Within ωB97M-V/SMD//B3LYP-D4 with 12 explicit outer waters, ligand exchange in water ([Ru(CH₂N₅)(H₂O)₅]⁺ + CH₂N₅⁻ ⇄ [Ru(CH₂N₅)₂(H₂O)₄] + H₂O) (ligand, in any protonation state: 5-aminotetrazolate) (remark: this method missed its lab check; the method's mean absolute error on like measurements is 2.5 log units) is found to have a log10 of the association constant at 25 °C of 8.6 and a standard free energy of reaction (ΔG°_r, 25 °C) of -49.0 kJ mol⁻¹.
the displacement of 2 H₂O from aqueous [Ce(H₂O)₈]³⁺ by one C₃H₆NO₂⁻ anion to form [Ce(C₃H₆NO₂)(H₂O)₆]²⁺ (ligand, in any protonation state: β-alaninate) was studied in r²SCAN-D4/SMD//B3LYP-D4 with 12 explicit outer waters (remark: the same calculation in ωB97M-V/SMD missed its lab check; the method's mean absolute error on like measurements is 2.9 log units; Ce's f orbital was held fixed, which can move it by several kJ/mol), where its log10 of the association constant at 25 °C equals 4.1.
the anation of [CoBr(H₂O)₅]⁺ by Br⁻ to yield [CoBr₂(H₂O)₄] and H₂O in aqueous medium was studied in ωB97M-V/SMD//B3LYP-D4 with no outer waters (remark: this method missed its lab check; the method's mean absolute error on like measurements is 9.3 log units), where its log10 of the association constant at 25 °C equals 4.3 and its standard free energy of reaction (ΔG°_r, 25 °C) equals -24.8 kJ mol⁻¹.
the aqueous equilibrium [Sr(H2O)9]²⁺ + C3H2O4²⁻ ⇌ [Sr(C3H2O4)(H2O)7] + 2 H2O (ligand, in any protonation state: malonate) was studied in ωB97M-V/SMD//B3LYP-D4 with no outer waters (remark: this method missed its lab check; the method's mean absolute error on like measurements is 9.3 log units), where its log10 of the association constant at 25 °C equals 6.3 and its standard free energy of reaction (ΔG°_r, 25 °C) equals -35.8 kJ mol⁻¹.
Within PBE0-D3(BJ)/SMD//B3LYP-D4 with 12 explicit outer waters, C₂H₄NO₂⁻ binding to [Fe(C₂H₄NO₂)(H₂O)₄]⁺ in water to give [Fe(C₂H₄NO₂)₂(H₂O)₂] with release of 2 H₂O (ligand, in any protonation state: glycinate) (remark: the same calculation in ωB97M-V/SMD missed its lab check; the method's mean absolute error on like measurements is 3.3 log units; a structure keeps a stray imaginary mode) is found to have a log10 of the association constant at 25 °C of 7.8.
the ligand-exchange equilibrium [Ru(C₂H₈N₂)(H₂O)₄]²⁺ + C₂H₈N₂ ⇌ [Ru(C₂H₈N₂)₂(H₂O)₂]²⁺ + 2 H₂O in water (ligand, in any protonation state: ethylenediamine) was studied in DLPNO-CCSD(T)/CBS//B3LYP-D4 plus ωB97M-V/SMD solvation with no outer waters (remark: the same calculation in ωB97M-V/SMD missed its lab check; the method's mean absolute error on like measurements is 9.5 log units), where its log10 of the association constant at 25 °C equals 22.2.
Within r²SCAN-D4/SMD//B3LYP-D4 with 12 explicit outer waters, the displacement of one H₂O from [Cu(CN)(H₂O)₃] by CN⁻ to yield [Cu(CN)₂(H₂O)₂]⁻ in water (ligand, in any protonation state: cyanide) (remark: the same calculation in ωB97M-V/SMD missed its lab check; the method's mean absolute error on like measurements is 2.9 log units) is found to have a log10 of the association constant at 25 °C of 13.4.
Within ωB97M-V/SMD//B3LYP-D4 with 12 explicit outer waters plus a DLPNO-CCSD(T) correction found without them, [Rh(H₂O)₆]³⁺(aq) + C₃H₃N₂⁻(aq) ⇌ [Rh(C₃H₄N₂)(OH)(H₂O)₄]²⁺(aq) + H₂O (ligand, in any protonation state: pyrazole) (remark: the same calculation in ωB97M-V/SMD missed its lab check; the method's mean absolute error on like measurements is 2.3 log units) is found to have a log10 of the association constant at 25 °C of 21.8.
[Ce(C₂O₄)(H₂O)₆]²⁺ + C₂O₄²⁻ = [Ce(C₂O₄)₂(H₂O)₅] + H₂O (aqueous) (ligand, in any protonation state: oxalate) was studied in LC-ωPBE-D3(BJ)/SMD//B3LYP-D4 with no outer waters (remark: the same calculation in ωB97M-V/SMD missed its lab check; the method's mean absolute error on like measurements is 10.4 log units), where its log10 of the association constant at 25 °C equals 18.4.
the aqueous complexation of [Ir(H₂O)₆]³⁺ with the dianion C₂O₄²⁻ yielding [Ir(C₂O₄)(H₂O)₄]⁺ plus 2 H₂O (ligand, in any protonation state: oxalate) was studied in ωB97M-V/SMD//B3LYP-D4 with 12 explicit outer waters (remark: this method missed its lab check; the method's mean absolute error on like measurements is 2.5 log units), where its log10 of the association constant at 25 °C equals 12.2 and its standard free energy of reaction (ΔG°_r, 25 °C) equals -69.4 kJ mol⁻¹.
Within r²SCAN-D4/SMD//B3LYP-D4 with 12 explicit outer waters, the displacement of one H₂O from [Au(CH₂N₅)(H₂O)] by CH₂N₅⁻ to yield [Au(CH₂N₅)₂]⁻ in water (ligand, in any protonation state: 5-aminotetrazolate) (remark: the same calculation in ωB97M-V/SMD missed its lab check; the method's mean absolute error on like measurements is 2.9 log units) is found to have a log10 of the association constant at 25 °C of 6.3.
Within ωB97M-V/SMD//B3LYP-D4 with no outer waters, the aqueous equilibrium [Ce(H2O)9]⁴⁺ + C2H4O7P2⁴⁻ ⇌ [Ce(C2H5O7P2)(OH)(H2O)4] + 4 H2O (ligand, in any protonation state: 1-hydroxyethane-1,1-diphosphonate) (remark: this method missed its lab check; the method's mean absolute error on like measurements is 9.3 log units) is found to have a log10 of the association constant at 25 °C of 59.7 and a standard free energy of reaction (ΔG°_r, 25 °C) of -340.9 kJ mol⁻¹.
Within LC-ωPBE-D3(BJ)/SMD//B3LYP-D4 with no outer waters, the complex formation step C₆H₅N₃ + [Ga(C₆H₅N₃)(H₂O)₅]³⁺ ⇌ [Ga(C₆H₅N₃)₂(H₂O)₄]³⁺ + H₂O in aqueous medium (ligand, in any protonation state: benzotriazole) (remark: the same calculation in ωB97M-V/SMD missed its lab check; the method's mean absolute error on like measurements is 10.4 log units) is found to have a log10 of the association constant at 25 °C of 2.7.
Within ωB97M-V/SMD//B3LYP-D4 with 12 explicit outer waters, the displacement of one H₂O from [Cu(C₆H₄N₃)(H₂O)] by C₆H₄N₃⁻ to yield [Cu(C₆H₄N₃)₂]⁻ in water (ligand, in any protonation state: benzotriazole) (remark: this method missed its lab check; the method's mean absolute error on like measurements is 2.5 log units) is found to have a log10 of the association constant at 25 °C of 7.1 and a standard free energy of reaction (ΔG°_r, 25 °C) of -40.2 kJ mol⁻¹.
the complexation equilibrium [InI(H₂O)₅]²⁺ + I⁻ ⇌ [InI₂(H₂O)₄]⁺ + H₂O in water was studied in PBE0-D3(BJ)/SMD//B3LYP-D4 with 12 explicit outer waters (remark: the same calculation in ωB97M-V/SMD missed its lab check; the method's mean absolute error on like measurements is 3.3 log units), where its log10 of the association constant at 25 °C equals 0.6.
Within DLPNO-CCSD(T)/CBS//B3LYP-D4 plus ωB97M-V/SMD solvation with no outer waters, the aqueous equilibrium [ScCl(H2O)5]²⁺ + Cl⁻ ⇌ [ScCl2(H2O)5]⁺ (remark: the same calculation in ωB97M-V/SMD missed its lab check; the method's mean absolute error on like measurements is 9.5 log units) is found to have a log10 of the association constant at 25 °C of 6.0.
Within PBE0-D3(BJ)/SMD//B3LYP-D4 with no outer waters, the aqueous equilibrium [Pd(SO4)(H2O)3] + SO4²⁻ ⇌ [Pd(SO4)2(H2O)2]²⁻ + H2O (ligand, in any protonation state: sulfate) (remark: the same calculation in ωB97M-V/SMD missed its lab check; the method's mean absolute error on like measurements is 10.0 log units) is found to have a log10 of the association constant at 25 °C of 10.4.
the aqueous equilibrium [Cd(C3H4N2)(H2O)5]²⁺ + C3H4N2 ⇌ [Cd(C3H4N2)2(H2O)4]²⁺ + H2O (ligand, in any protonation state: pyrazole) was studied in r²SCAN-D4/SMD//B3LYP-D4 with 12 explicit outer waters (remark: the same calculation in ωB97M-V/SMD missed its lab check; the method's mean absolute error on like measurements is 2.9 log units), where its log10 of the association constant at 25 °C equals 2.4.
the aqueous equilibrium [Pb(C2H3O2)(H2O)3]⁺ + C2H3O2⁻ ⇌ [Pb(C2H3O2)2(H2O)] + 2 H2O (ligand, in any protonation state: acetate) was studied in PBE0-D3(BJ)/SMD//B3LYP-D4 with no outer waters (remark: the same calculation in ωB97M-V/SMD missed its lab check; the method's mean absolute error on like measurements is 10.0 log units), where its log10 of the association constant at 25 °C equals 7.0.
Within r²SCAN-D4/SMD//B3LYP-D4 with 12 explicit outer waters, the aqueous equilibrium [Ge(H2O)4]²⁺ + C6H4O2²⁻ ⇌ [Ge(C6H4O2)(H2O)] + 3 H2O (ligand, in any protonation state: catecholate) (remark: the same calculation in ωB97M-V/SMD missed its lab check; the method's mean absolute error on like measurements is 2.9 log units) is found to have a log10 of the association constant at 25 °C of 25.5.
Within ωB97M-V/SMD//B3LYP-D4 with no outer waters, [Ir(H₂O)₆]³⁺(aq) + C₂H₂N₃⁻(aq) ⇌ [Ir(C₂H₃N₃)(OH)(H₂O)₄]²⁺(aq) + H₂O (ligand, in any protonation state: 1,2,4-triazole) (remark: this method missed its lab check; the method's mean absolute error on like measurements is 9.3 log units) is found to have a log10 of the association constant at 25 °C of 27.5 and a standard free energy of reaction (ΔG°_r, 25 °C) of -157.2 kJ mol⁻¹.
Within ωB97M-V/C-PCM//B3LYP-D4 with no outer waters, the displacement of 4 H₂O from [Bi(H₃SiO₄)(H₂O)₇]²⁺(aq) by H₃SiO₄⁻(aq) to form [Bi(H₃SiO₄)₂(H₂O)₃]⁺(aq) (ligand, in any protonation state: silicate) (remark: the same calculation in ωB97M-V/SMD missed its lab check) is found to have a log10 of the association constant at 25 °C of 20.8.
Within LC-ωPBE-D3(BJ)/SMD//B3LYP-D4 with no outer waters, the ligand-exchange equilibrium [Zn(H₂O)₆]²⁺ + C₁₀H₈N₂ ⇌ [Zn(C₁₀H₈N₂)(H₂O)₄]²⁺ + 2 H₂O in water (ligand, in any protonation state: 2,2′-bipyridine) (remark: the same calculation in ωB97M-V/SMD missed its lab check; the method's mean absolute error on like measurements is 10.4 log units) is found to have a log10 of the association constant at 25 °C of 12.0.